[PET-MAD-S 1.6 (machine-learned potential)] PtPdSe2S2 (P2_1/c, #14), +0.8% equibiaxial strain in (001): volume = 23 Å³/atom